Simulation summary

Li3Ce2PaS6 [C2/m] by r2SCAN -> average QTAIM charge of Li 0.91 e, average QTAIM charge of Ce 1.77 e, average QTAIM charge of Pa 2.12 e, average QTAIM charge of S -1.40 e
TiRhPdCu [Pmmm] by r2SCAN -> average QTAIM charge of Ti 1.54 e, average QTAIM charge of Rh -0.78 e, average QTAIM charge of Pd -0.71 e, average QTAIM charge of Cu -0.05 e
Ca3Y3Pd4 [Amm2] by r2SCAN -> average QTAIM charge of Ca 1.19 e, average QTAIM charge of Y 1.44 e, average QTAIM charge of Pd -1.97 e
SrInF5 [C2/c] by r2SCAN -> average QTAIM charge of Sr 1.75 e, average QTAIM charge of In 2.21 e, average QTAIM charge of F -0.79 e
Ba2CaF8 [Cm] by r2SCAN -> average QTAIM charge of Ba 1.73 e, average QTAIM charge of Ca 1.71 e, average QTAIM charge of F -0.65 e
C4H18Cl4CoN8O4 [P2_1/c] by r2SCAN+rVV10 -> average QTAIM charge of Co 1.30 e, average QTAIM charge of C 1.94 e, average QTAIM charge of O -1.26 e, average QTAIM charge of N -1.32 e, average QTAIM charge of H 0.53 e, average QTAIM charge of Cl -0.73 e
YNiPd [Imma] by r2SCAN -> average QTAIM charge of Y 1.57 e, average QTAIM charge of Ni -0.54 e, average QTAIM charge of Pd -1.04 e
LiBaGe2 [Pnma] by r2SCAN -> average QTAIM charge of Li 0.86 e, average QTAIM charge of Ba 1.24 e, average QTAIM charge of Ge -1.05 e
CaY3Zr2N6 [C2/m] by r2SCAN -> average QTAIM charge of Ca 1.40 e, average QTAIM charge of Y 1.90 e, average QTAIM charge of Zr 2.22 e, average QTAIM charge of N -1.92 e
Ag4ZnIn2 [C2/m] by r2SCAN -> average QTAIM charge of Ag -0.21 e, average QTAIM charge of Zn 0.24 e, average QTAIM charge of In 0.30 e
CrRh2 [I4/mmm] by r2SCAN -> average QTAIM charge of Cr 0.86 e, average QTAIM charge of Rh -0.43 e
CuInSn [C2/m] by r2SCAN -> average QTAIM charge of Cu -0.32 e, average QTAIM charge of In 0.23 e, average QTAIM charge of Sn 0.10 e
TaW [Cm] by r2SCAN -> average QTAIM charge of Ta 0.53 e, average QTAIM charge of W -0.53 e
HgZn(SeCN)4 [I-4] by r2SCAN -> average QTAIM charge of Hg 0.46 e, average QTAIM charge of Zn 1.40 e, average QTAIM charge of C 0.80 e, average QTAIM charge of N -1.42 e, average QTAIM charge of Se 0.15 e
K3PaPu2Se6 [C2/m] by r2SCAN+rVV10 -> average QTAIM charge of K 0.80 e, average QTAIM charge of Pa 2.07 e, average QTAIM charge of Pu 1.62 e, average QTAIM charge of Se -1.28 e
CaEuFeSbO6 [Pm] by r2SCAN+U -> average QTAIM charge of Ca 1.62 e, average QTAIM charge of Eu 1.87 e, average QTAIM charge of Fe 1.76 e, average QTAIM charge of Sb 3.03 e, average QTAIM charge of O -1.38 e
RhCuZn3 [Cmcm] by r2SCAN -> average QTAIM charge of Rh -0.67 e, average QTAIM charge of Cu 0.00 e, average QTAIM charge of Zn 0.22 e
CoPt3 [P-6m2] by r2SCAN -> average QTAIM charge of Co 0.57 e, average QTAIM charge of Pt -0.19 e
Pt3AgGa2 [P4/mmm] by r2SCAN -> average QTAIM charge of Pt -0.67 e, average QTAIM charge of Ag 0.21 e, average QTAIM charge of Ga 0.90 e
ZnRh2Te4 [Fd-3m] by r2SCAN+rVV10 -> average QTAIM charge of Zn 0.53 e, average QTAIM charge of Rh -0.08 e, average QTAIM charge of Te -0.09 e
Cs2Mg2SnTe4 [C2/m] by r2SCAN+rVV10 -> average QTAIM charge of Cs 0.77 e, average QTAIM charge of Mg 1.60 e, average QTAIM charge of Sn 0.73 e, average QTAIM charge of Te -1.36 e
Pr(NO3)3·6H2O [P-1] by r2SCAN+rVV10 -> average QTAIM charge of N 0.89 e, average QTAIM charge of H 0.64 e, average QTAIM charge of Pr 2.37 e, average QTAIM charge of O -0.85 e
La7C2Bi3 [Cmmm] by r2SCAN+rVV10 -> average QTAIM charge of La 1.27 e, average QTAIM charge of C -1.95 e, average QTAIM charge of Bi -1.67 e
CrTiVTe4 [Cm] by r2SCAN -> average QTAIM charge of Cr 0.99 e, average QTAIM charge of Ti 1.42 e, average QTAIM charge of V 1.09 e, average QTAIM charge of Te -0.88 e